Computed values

We ran transition-state theory on ωB97M-V//r2SCAN+rVV10 on the reaction [C2H3O2]* + Mo(cht)(CO)3 → [C2H3O2]Mo(cht)(CO)2* + CO (Mo(cht)(CO)3 = tricarbonyl(cycloheptatriene)molybdenum) at a full inhibitor layer of acetic acid (bound by AcOH + OH* → C2H3O2* + H2O; 3.4 per nm²) on amorphous SiO2 with 4.1 OH per 100 Å² of surface (1.45 nm² cell, gas at 10 Pa) (remark: not checked against measurements; an unconfirmed saddle; one patch of a glass that a learned potential made; the slab has a lower form; with estimated vibrations) and found that its log10 of the net rate per site in s⁻¹, ignoring competing reactions (150 °C) is -10.4, its log10 of the net rate per site in s⁻¹, ignoring competing reactions (250 °C) is -8.6 and its log10 of the net rate per site in s⁻¹, ignoring competing reactions (350 °C) is -7.3.

We ran transition-state theory on ωB97M-V//r2SCAN+rVV10 on the reaction [C5H9O2]* + HfCl4 → Cl* + [C5H9O2]HfCl3 at a full inhibitor layer of pivalic acid (bound by tBuCOOH + NH2* → C5H9O2* + NH3; 3.4 per nm²) on amorphous Si3N4 surface with 4.3 NH2 nm⁻² and 4.3 NH nm⁻² (1.16 nm² cell, gas at 10 Pa) (remark: not checked against measurements; from a constrained structure, not a true saddle; its edge-sharing tetrahedra may be unusually reactive; one patch of a glass that a learned potential made; the final products' energy is unknown; the slab has a lower form; with estimated vibrations) and found that its log10 of the net rate per site in s⁻¹, ignoring competing reactions (150 °C) is -39.7, its log10 of the net rate per site in s⁻¹, ignoring competing reactions (250 °C) is -32.4 and its log10 of the net rate per site in s⁻¹, ignoring competing reactions (350 °C) is -27.5.

We ran transition-state theory on r2SCAN+rVV10 on the reaction [C6H13S]* + Ru(tmm)(CO)3 → [C6H13S]Ru(tmm)(CO)2* + CO (Ru(tmm)(CO)3 = tricarbonyl(trimethylenemethane)ruthenium) at a full inhibitor layer of hexanethiol (bound by HexSH → C6H13S* + ½ H2; 5.7 per nm²), less one molecule per cell, on clean Ru(0001) (1.57 nm² cell, gas at 10 Pa) (remark: not checked against measurements; from a constrained structure, not a true saddle; the final products' energy is unknown; with estimated vibrations) and found that its log10 of the net rate per site in s⁻¹, ignoring competing reactions (150 °C) is -23.5, its log10 of the net rate per site in s⁻¹, ignoring competing reactions (250 °C) is -19.2 and its log10 of the net rate per site in s⁻¹, ignoring competing reactions (350 °C) is -16.3.

We ran transition-state theory on HSE06-D3(BJ)//r2SCAN+rVV10 on the reaction O-H* + BCl3 → O-BCl2* + HCl on amorphous Al2O3 with 7.2 OH per nm² (1.11 nm² cell, gas at 10 Pa) (remark: r2SCAN+rVV10 missed its lab check on sticking probabilities; a lower path may exist; includes a surface proton's move; one patch of a glass that a learned potential made; other bonds change too; the saddle may be that of another motion; the slab has a lower form; with estimated vibrations) and found that its log10 of the net rate per site in s⁻¹, ignoring competing reactions (150 °C) is 4.3, its log10 of the net rate per site in s⁻¹, ignoring competing reactions (250 °C) is 4.3, its log10 of the net rate per site in s⁻¹, ignoring competing reactions (350 °C) is 4.3 and its log10 of the net rate per site in s⁻¹, ignoring competing reactions (450 °C) is 4.3.